Simulation summary

According to r2SCAN, Au₅Sn₂Sb₂ (#12) has a bulk modulus of 76 GPa.
At the PET-MAD-S 1.6 (machine-learned potential) level, the (100) facet of Rh₃Pt (#139) (3.8 Å film) shows a surface energy of 2.61 J/m².
At the PET-OMAD-S (machine-learned potential) level, MgYGe (#139) shows a lowest zone-center optical phonon frequency (negative if imaginary) of 93.85 cm^-1.
According to LDA, substitutional palladium on the nickel site (11-fold site) in Ni₂Sn (#194) (1 in 24) has a near-Fermi-level density of states (DOS, window half-width ≈ 0.4 eV) of 0.595 states/eV per atom.
According to PBEsol, substitutional zirconium on the titanium site in ordered Hf₀.₇₅Ti₀.₂₅As (#156) (1 in 4) has a near-Fermi-level density of states (DOS, window half-width ≈ 0.4 eV) of 0.345 states/eV per atom.
At the TM level, InGaSTe (#160) shows a directionally averaged hole effective mass (harmonic mean) of 0.305 m_0.
According to r2SCAN, a neutral vacancy on the arsenic sublattice (site 3 of 4) in a sheet of silicon diarsenide (SiAs₂) (48-atom cell, As-rich) has an E_f of 2.20 eV.
At the HSE06 level, the (100) facet of Hf₂AlSi₂ (#71) (9.6 Å film) shows a near-Fermi-level density of states (DOS, window half-width ≈ 0.2 eV) of 0.360 states/eV per atom.